Crystal & Space group & Case & Method & Remark & Result \\
\hline
β-Ga2O3 & C2/m & Sn on Ga's site next to interstitial O, charge 0, spin 1/2, on the Ga site with 6 O at a mean 2.00 Å, about C1 symmetry, nucleus: O with 2 Ga at 2.01 to 2.22 Å, 2 O at 2.11 to 2.15 Å and 1 Sn at 2.20 Å, part of the defect and with the most spin & DD-PBE0 on HSE06 geometries & this charge is never the stable one & isotropic ¹⁷O hyperfine coupling a -34.8 MHz; axial ¹⁷O hyperfine coupling b (A∥ = a + 2b) -111 MHz; quadrupole coupling eQVzz/h of ¹⁷O -9.81 MHz; net spin on the atom (in its Voronoi cell) 0.661 electrons \\
diamond-cubic Ge & Fd$\bar{3}$m, no. 227 & Ta$_{\mathrm{Ge}}$ defect & DD-RSH-CAM & an unsure finite-size correction; unreliable, as a larger cell changes the relaxation energy greatly; this method missed its lab check on levels & relaxation energy (electron capture at charge 0) 0.09 eV; mean phonon energy (electron capture at charge 0) 22 meV \\
the product complex of the gas-phase ligand exchange CoCl2 + SiH2I2 → CoClI + SiH2ClI & - & quartet & ωB97M-V//ωB97X-D3(BJ) & not checked against measurements & enthalpy at 298 K relative to the separated reactants -77.2 kJ/mol \\
reaction Cu(vtms)* → Cu* + vtms* on Al/Cu-terminated η2-CuAl(001) (axes b < c < a) & - & vtms: vinyltrimethylsilane, SiC5H12 & r2SCAN+rVV10//rev-vdW-DF2 & this method puts whole depositions too far uphill & reaction energy (each species adsorbed separately) 0.25 eV \\
OH-terminated amorphous SiO$_{2}$ (4.1 OH nm⁻²) & - & reaction O-H* + O-Ti(OEt)3* → (O)2Ti(OEt)2* + EtOH (later ligand exchange; following O-H* + Ti(OEt)4 → O-Ti(OEt)3* + EtOH; the grafted Ti is bonded to one O of the surface), computational cell spanning 1.45 nm^2 & rev-vdW-DF2//r2SCAN+rVV10 & not checked against measurements; one patch of a glass that a learned potential made & reaction energy (to the separated products, at the best site found) 0.89 eV \\
bare Co(0001) & - & Si atom (in ClHSi; bonded to H and Cl, and to 3 Co of the surface) of reacted SiH3Cl (split into ClH2Si (on Co) and H (on Co)), coverage 1.19 per nm² & PBEsol ΔSCF on r2SCAN+rVV10 geometries & not checked against measurements; other products may be lower & core-level Si 2p3/2 binding-energy shift (relative to Si bonded to 3 H and Cl in gaseous SiH3Cl, after adding the adsorbate-free surface's work function) -2.54 eV \\
4H-SiC & - & (Mg$_{\mathrm{Si}}$ + B$_{\mathrm{Si}}$) complex, 4H polytype, charge -2, spin 1/2, on the quasi-cubic site of Si and the quasi-cubic site of Si, about C1 symmetry, nucleus: C with 1 B at 1.78 Å and 3 Si at 1.88 to 1.90 Å, 2.63 Å from the atom with the most spin & r2SCAN on HSE06 geometries & - & net spin on the atom (in its Voronoi cell) 0.085 electrons \\
periodic stack of TiO$_{2}$ and GeO$_{2}$ (101) layers sharing one rutile lattice & - & alternating 3 and 1 cation planes, zero stress & DFT-PBEsol & not checked against measurements & energy relative to 0.75 rutile TiO2 + 0.25 rutile GeO2 49.9 meV per formula unit \\
bond scission in Si$_{3}$H$_{8}$* giving SiH$_{3}$SiH$_{2}$* and SiH$_{3}$* on the Si-terminated (10$\bar{1}$2) facet of NbSi$_{2}$ bearing 13.7 Si adatoms per nm² & - & periodic surface cell of 1.53 square nanometres & harmonic transition-state theory on optB88-vdW//rev-vdW-DF2 & the same calculation in rev-vdW-DF2 missed its lab check on clean surfaces' barriers; the layer has a lower arrangement that the search missed & log10 of the forward rate constant in s⁻¹ (200 °C) 2.2; log10 of the forward rate constant in s⁻¹ (300 °C) 3.9; log10 of the forward rate constant in s⁻¹ (400 °C) 5.1; log10 of the backward rate constant in s⁻¹ (300 °C, per site at unit coverages) -5.6; log10 of the reaction probability per collision from the gas (300 °C) -6.5 \\
alpha-Al$_{2}$O$_{3}$ & - & (O$_{\mathrm{i}}$ + Y$_{\mathrm{Al}}$) complex, charge +1, spin 1/2, about C1 symmetry, nucleus: Al with 6 O at 1.79 to 2.09 Å, 2.71 Å from the atom with the most spin & DFT-HSE06 & - & quadrupole coupling eQVzz/h of ²⁷Al 4.28 MHz; field-gradient asymmetry η 0.61; net spin on the atom (in its Voronoi cell) 0.001 electrons \\
m-HfO$_{2}$ & - & (Mg$_{\mathrm{Hf}}$ + C$_{\mathrm{O}}$) complex, charge -1, spin 1/2, on the O site with 3 Hf at a mean 2.08 Å, about C1 symmetry, nucleus: O with 1 C at 1.39 Å, 1 Mg at 2.12 Å and 2 Hf at 2.22 to 2.72 Å, 1.39 Å from the atom with the most spin & DFT-HSE06 & this charge is never the stable one & net p spin on the atom (in its PAW sphere) 0.078 electrons \\
amorphous gallium zinc oxide with an atomic Ga:Zn ratio of 1:1 & - & Zn atom (bonded to 4 O; 2.90 Å from the defect) at interstitial H (charge +1; as a hydroxyl; nearest metals Ga at 2.4 Å, Ga at 2.4 Å, Zn at 2.5 Å, Zn at 2.6 Å and Zn at 2.9 Å) & DFT-r2SCAN & such values missed their lab check; a learned potential made the glass & quadrupole coupling C_Q of ⁶⁷Zn 26.5 MHz; field-gradient asymmetry η 0.49 \\
N dangling bond (back-bonded to two Si atoms) with added F near the Si$_{2}$N$_{2}$O/Si(001) interface & - & 4.6 Å into the a-Si$_{2}$N$_{2}$O from interface 1 & DFT-HSE06 & one site in one model; the site was built around H, so may be tight; a lower structure may be missing; not checked against measurements & binding energy (positive if bound) relative to a free F atom (charge 0 before and after) 2.59 eV; binding energy (positive if bound) relative to a free F atom (Fermi level at the VBM of Si) 2.30 eV; binding energy (positive if bound) relative to a free F atom (Fermi level at mid-gap of Si) 1.73 eV; binding energy (positive if bound) relative to a free F atom (Fermi level at the CBM of Si) 1.17 eV \\
amorphous 1:4:1 indium-gallium-zinc oxide & - & O atom (bonded to 1 In and 2 Ga; to 2 Ga and 1 Zn without the defect; 2.50 Å from the defect) at an O vacancy holding one H (charge +1; as H on metal; the missing O was bonded to 1 In and 2 Ga; nearest metals Ga at 2.0 Å, In at 2.1 Å, Ga at 2.2 Å, Ga at 3.1 Å and In at 3.6 Å) & DFT-r2SCAN & such values missed their lab check; a learned potential made the glass & quadrupole coupling C_Q of ¹⁷O -4.26 MHz; field-gradient asymmetry η 0.86 \\
surface reaction CH$_{3}$CH$_{2}$OH_ads → CH$_{2}$CH$_{2}$OH_ads + H_ads on Ru(0001) with 5.9 × 10¹⁴ cm⁻² of preadsorbed Cl & - & periodic surface cell of 1.02 square nanometres & RPBE//rev-vdW-DF2 & the barrier may be too high, as the path starts above the reactants' lowest state; any barrier to entering the layer is left out & energy of the transition state relative to the gas-phase reactant 1.11 eV \\
gaseous AlHEt2 & - & name: diethylhydridoaluminium & binary-encounter-Bethe (BEB) theory on G0W0 levels//ωB97X-D3(BJ) & not checked against measurements & electron-impact ionization rate coefficient (Maxwellian electrons, kT = 2 eV) 4.1e-16 m³/s; electron-impact ionization rate coefficient (Maxwellian electrons, kT = 3 eV) 3.4e-15 m³/s; electron-impact ionization rate coefficient (Maxwellian electrons, kT = 5 eV) 2.3e-14 m³/s; electron-impact ionization rate coefficient (Maxwellian electrons, kT = 10 eV) 1.2e-13 m³/s \\
F-43m AlP with [Zn_Al] = 1.5×10²¹ cm⁻³ (6.25% of Al sites) & - & periodic charge-neutral doping, pristine r2SCAN lattice constants, SOC not included & HSE06 on r2SCAN geometries & not checked against measurements & Fermi level below the valence band edge (undoped host with as many holes in jellium) 0.219 eV \\
gaseous SiBr(NMe2)2 & - & name: bromobis(dimethylamido)silicon & CCSD(T)//ωB97X-D3(BJ) & not checked against measurements & vertical ionization energy 7.06 eV; adiabatic ionization energy 5.73 eV; vertical electron affinity 0.83 eV; adiabatic electron affinity 1.81 eV; anion vertical detachment energy 2.80 eV \\
clean Ir(111) & - & ordered monolayer of the alkyne C12H5F17 (R-C≡CH → RCC* + ½ H2, R = 1H,1H,2H,2H-perfluorodecyl), 2.62 × 10¹⁴ molecules/cm², 1 per cell & r2SCAN+rVV10 on rev-vdW-DF2 geometries & not checked against measurements & work function of the uncoated surface 5.65 eV \\
the gas-phase dissociative electron attachment e⁻ + NbCl5(SMe2) → NbCl5⁻ + Me2S & - & - & PBE0-D3(BJ)//ωB97X-D3(BJ) & not checked against measurements & thermochemical threshold energy at 0 K -2.26 eV \\
amorphous gallium zinc oxide with an atomic Ga:Zn ratio of 5:1 & - & O atom (bonded to 2 Ga and 1 Zn; to 3 Ga and 1 Zn without the defect; 2.33 Å from the defect) at an O vacancy with one H 3.9 Å away (charge -1; as H on metal; the missing O was bonded to 2 Ga and 2 Zn; the metals nearest to the vacant site are Ga at 1.4 Å, Ga at 1.7 Å, Ga at 2.1 Å, Ga at 3.0 Å and Ga at 3.6 Å) & HSE06 on r2SCAN geometries & such values missed their lab check; a learned potential made the glass; metals trap two of the electrons & quadrupole coupling C_Q of ¹⁷O 5.37 MHz \\
amorphous Ta$_{2}$O$_{5}$ layer between (001)-oriented TiN electrodes with an additional 5.2 oxygen atoms per square nanometre & - & O atom (bonded to 1 H at 0.97 Å, 1 Ti at 2.06 Å and 1 Ta at 2.13 Å; bonded to the added H; 2.0 Å into the amorphous Ta2O5 from the electrode's outer plane) at interstitial H (2.4 Å into the amorphous Ta2O5 from the electrode's outer plane) in a stack & LAK ΔSCF on r2SCAN geometries & atoms' shifts narrowly missed their lab check; one small model of the interface; the shift's zero is unsure by a few tenths of an eV & core-level O 1s binding-energy shift (relative to the mean line 3 to 5.5 Å from the metal in the amorphous Ta2O5 without the defect) 1.33 eV \\
HfSiO$_{4}$ & I4$_{1}$/amd, no. 141 & (Si$_{\mathrm{Hf}}$ + Si$_{\mathrm{Hf}}$) complex, charge +1, spin 1/2, about C1 symmetry, nucleus: O with 1 Si at 1.63 Å and 2 Hf at 2.12 to 2.28 Å, 2.8 Å from the atom with the most spin & PBEsol on HSE06 geometries & - & isotropic ¹⁷O hyperfine coupling a -2.92 MHz; axial ¹⁷O hyperfine coupling b (A∥ = a + 2b) -5.36 MHz; quadrupole coupling eQVzz/h of ¹⁷O 2.46 MHz; net spin on the atom (in its Voronoi cell) 0.032 electrons \\
alpha-GaN & - & (Mg$_{\mathrm{Ga}}$ + Ge$_{\mathrm{Ga}}$) complex, charge 0, C1 symmetry, local vibrational mode: the 2nd highest of 4, in a phonon gap & PBEsol at r2SCAN's lattice & its lab check passed, but had no case like this & harmonic wavenumber 366 cm-1 \\